Task: estimate the SevenNet-0 (machine-learned potential) result for Ca3In2Sb4 (Pnnm).
Answer: isotropic shear modulus μ (Hill approximation) 8.58 GPa and aggregate Young's modulus Y (VRH) 23.56 GPa

Q: What does HSE06@PBE give for a 2D sheet of ordered InSe0.75S0.25 (under an in-plane biaxial strain of +0.8%)?
A: The calculated minimum direct energy gap is 2.197 eV.

Q: What does PET-OMat-S (machine-learned potential) give for a 2D sheet of TiZrPTe2 (εyy = +4.8%, other strain components zero, y in-plane and ⊥ shortest lattice vector)?
A: The energy relative to the unstrained structure is 15.59 meV/atom and the uniaxial membrane stress (negative in compression) is 4.142 N/m.

Q: What does LDA give for Pd3Cd3Sb2 (Pm) (+3% biaxial strain in the (010) plane)?
A: The density of states at the Fermi level is 0.419 states/eV per atom, the energy relative to the unstrained structure is 9.879 meV/atom and the average in-plane stress (tensile positive) is 2.497 GPa.

Task: estimate the PBEsol result for Cd2Zn6S6TeSe (Pm) (+2% (100) biaxial strain).
Answer: atomic volume 22.5 Å3/atom

Q: What does PBEsol give for TaRu2Al (P4/mmm)?
A: The D(E) averaged from about 0.2 eV below to about 0.2 eV above EF is 0.226 states/eV per atom and the average vF is 4.929 10⁵ m/s.

Task: estimate the SevenNet-0+D3(BJ) (machine-learned potential) result for Y2GaAlO6 (R3) (remark: without LO-TO splitting).
Answer: highest phonon wavenumber at q = 0 (without LO–TO splitting) 712 1/cm

Task: estimate the PBE result for InGaPAs (P1) (P1 ordering, 58% unlike pairs).
Answer: atomic volume 25.0 Å3/atom

Q: What does PBEsol give for Ba2ZrSnO6 (P4/mmm) (+2.4% (110) biaxial strain)?
A: The static εr is 42.6.

Task: estimate the PBE result for BaPbTi2O6 (Pmm2).
Answer: E_form -2.73 eV/atom

Task: estimate the PBE result for In5AlP6 (Cm).
Answer: calculated minimum direct energy gap 0.764 eV

Q: What does PET-OMAD-S (machine-learned potential) give for VSi5C6 (P-4m2) (+2.25% uniaxial strain along [001])?
A: The energy relative to the unstrained structure is 4.531 meV/atom and the uniaxial stress (tension positive) is 6.219 GPa.